HSE06 on r²SCAN geometries run on InGaZnO4 (amorphous), O atom (neighbours Ga at 1.90 Å (which has 4 O), Ga at 1.91 Å (4 O), Zn at 2.06 Å (4 O); 2.42 Å from the defect) at interstitial H (charge 0; as H on metal; nearest metals Zn at 1.6 Å, In at 2.0 Å, Zn at 2.5 Å, Zn at 2.7 Å and Ga at 3.0 Å) (remark: a learned potential made the glass; the structure isn't a minimum in HSE06; this form is never the stable one in HSE06) finished: Fermi contact coupling A_iso of ¹⁷O = -33.7 MHz, ¹⁷O hyperfine tensor eigenvalue closest to zero = -10.0 MHz, intermediate-magnitude principal value of the ¹⁷O hyperfine tensor = -10.1 MHz, ¹⁷O hyperfine tensor eigenvalue of greatest magnitude = -81.0 MHz